Simulation summary

Formula & System & Functional & Remark & Thermochemical threshold energy at 0 K [eV] \\
\hline
the gas-phase ion-pair formation e⁻ + Zn(CF3)2 → Zn(CF3)⁺ + CF3⁻ + e⁻ & - & PBE0-D3(BJ)//ωB97X-D3(BJ) & not checked against measurements & 9.52 \\
gas-phase ion-pair formation e⁻ + iPrOH → OiPr⁺ (rearranged) + H⁻ + e⁻ & parent molecule: isopropanol & ωB97M-V//ωB97X-D3(BJ) & not checked against measurements & 9.22 \\
TaCl$_4$ + rearranged SiH$_3$O⁺ + 2e⁻ channel in the electron ionization of gas-phase TaCl$_4$(OSiH$_3$) & - & B2GP-PLYP-D3(BJ)//ωB97X-D3(BJ) & not checked against measurements & 11.06 \\
gas-phase dissociative ionization e⁻ + Ga(OiPr) → Ga⁺ + OiPr + 2 e⁻ & - & B2GP-PLYP-D3(BJ)//ωB97X-D3(BJ) & not checked against measurements & 10.20 \\
gas-phase dissociative ionization e⁻ + TeMe(CF3) → Te(CF3)⁺ + CH3 + 2 e⁻ & - & B2GP-PLYP-D3(BJ)//ωB97X-D3(BJ) & not checked against measurements & 11.48 \\
gas-phase dissociative ionization e⁻ + TeH(tBu) → Te(tBu)⁺ + H + 2 e⁻ & - & CCSD(T)//ωB97X-D3(BJ) & not checked against measurements & 10.70 \\
gas-phase dissociative electron attachment e⁻ + ZrCl(OEt) → ZrCl + OEt⁻ & - & PBE0-D3(BJ)//ωB97X-D3(BJ) & not checked against measurements; a ground state's spin is unsure & 3.55 \\
gas-phase ion-pair formation e⁻ + Et2S2 → CH3CH2SSCH2⁺ (rearranged) + CH3⁻ + e⁻ & parent molecule: diethyl disulfide & PBE0-D3(BJ)//ωB97X-D3(BJ) & not checked against measurements & 10.24 \\
dissociative electron capture by gaseous IrH$_2$F$_2$ to give IrH$_2$F⁻ and atomic fluorine & - & PBE0-D3(BJ)//ωB97X-D3(BJ) & not checked against measurements & 1.88 \\
the gas-phase ion-pair formation e⁻ + GaCl(OH) → GaCl⁺ + OH⁻ + e⁻ & - & r²SCAN-D4//ωB97X-D3(BJ) & not checked against measurements & 10.40 \\
dissociative electron capture by As(SiH$_3$) in the gas phase to form As⁻ and SiH$_3$ & - & ωB97M-V//ωB97X-D3(BJ) & not checked against measurements & 1.68 \\
gas-phase dissociative ionization e⁻ + Hacnac → CH3NHC(CH2)CHC(O)CH3⁺ (rearranged) + H + 2 e⁻ & parent molecule: 4-methylamino-3-penten-2-one & ωB97M-V//ωB97X-D3(BJ) & - & 10.73 \\
gas-phase dissociative electron attachment e⁻ + AlCl(OMe) → Al(OMe) + Cl⁻ & - & r²SCAN-D4//ωB97X-D3(BJ) & not checked against measurements & -0.30 \\
dissociative electron capture by gaseous HOBr to give BrO + H⁻ & - & r²SCAN-D4//ωB97X-D3(BJ) & not checked against measurements & 3.19 \\
dissociative electron capture by gaseous PH(OH) to give P(OH) + H⁻ & - & CCSD(T)//ωB97X-D3(BJ) & not checked against measurements & 2.37 \\
gas-phase dissociative electron attachment e⁻ + Mo(tBu)Cl5 → MoCl5 + tBu⁻ & - & r²SCAN-D4//ωB97X-D3(BJ) & not checked against measurements; the neutral has a lower form & 0.37 \\
the gas-phase dissociative electron attachment e⁻ + SiMe3Br → SiMe3⁻ + Br & - & ωB97M-V//ωB97X-D3(BJ) & not checked against measurements & 3.43 \\
gas-phase reaction e + InH$_2$(PH$_3$) → PH$_3$⁺ + InH$_2$ + 2e & - & PBE0-D3(BJ)//ωB97X-D3(BJ) & not checked against measurements & 10.11 \\
the gas-phase dissociative electron attachment e⁻ + TiOBr2 → TiBr2 + O⁻ & - & r²SCAN-D4//ωB97X-D3(BJ) & not checked against measurements & 5.34 \\
dissociative electron attachment to gas-phase Co(PF$_3$)$_3$ producing Co(PF$_3$)$_2$⁻ and PF$_3$ & - & r²SCAN-D4//ωB97X-D3(BJ) & not checked against measurements; the double hybrid and the other functionals disagree; a ground state's spin is unsure & 0.12 \\
dissociative electron capture by gaseous POF$_2$ to give PF$_2$ + O⁻ & - & ωB97M-V//ωB97X-D3(BJ) & not checked against measurements & 3.57 \\
gas-phase dissociative ionization e⁻ + Ti(C5Me5) → Ti + C5Me5⁺ + 2 e⁻ & - & r²SCAN-D4//ωB97X-D3(BJ) & not checked against measurements; a ground state's spin is unsure & 10.43 \\
the gas-phase dissociative ionization e⁻ + TiF4(thf) → TiF3(thf) + F⁺ + 2 e⁻ & thf: tetrahydrofuran & B2GP-PLYP-D3(BJ)//ωB97X-D3(BJ) & not checked against measurements & 22.73 \\
gas-phase EI fragmentation pathway MoS$_3$ + e⁻ → MoS$_2$ + S⁺ + 2e⁻ & - & r²SCAN-D4//ωB97X-D3(BJ) & not checked against measurements & 14.75 \\
reaction GeF$_4$(thf)(g) + e⁻ → GeF$_4$⁻(g) + THF(g) & thf: tetrahydrofuran & ωB97M-V//ωB97X-D3(BJ) & not checked against measurements & -0.87 \\
the gas-phase dissociative electron attachment e⁻ + InH(NEt2) → InH + NEt2⁻ & - & PBE0-D3(BJ)//ωB97X-D3(BJ) & not checked against measurements & 0.45 \\
the gas-phase dissociative electron attachment e⁻ + Pt(MeCp) → Pt⁻ + MeCp & - & B2GP-PLYP-D3(BJ)//ωB97X-D3(BJ) & not checked against measurements & 0.81 \\
the gas-phase dissociative electron attachment e⁻ + GaMe2(NHtBu) → GaMe(NHtBu)⁻ + CH3 & - & PBE0-D3(BJ)//ωB97X-D3(BJ) & not checked against measurements & 2.00 \\
gas-phase dissociative ionization e⁻ + Si(NEtMe)(OMe)3 → Si(NEtMe)(OMe)2 + OCH3⁺ (rearranged) + 2 e⁻ & - & PBE0-D3(BJ)//ωB97X-D3(BJ) & not checked against measurements & 12.32 \\
gas-phase dissociative electron attachment e⁻ + nPr → C2H5 + CH2⁻ & parent molecule: propyl radical & CCSD(T)//ωB97X-D3(BJ) & not checked against measurements & 3.51 \\
gas-phase dissociative electron attachment e⁻ + BH2(OSiMe3) → BH2⁻ + OSiMe3 & - & CCSD(T)//ωB97X-D3(BJ) & not checked against measurements; a ground state's spin is unsure & 6.33 \\
gas-phase reaction e + SiCl$_2$(OH) → OH⁺ + SiCl$_2$ + 2e & - & CCSD(T)//ωB97X-D3(BJ) & not checked against measurements & 16.47 \\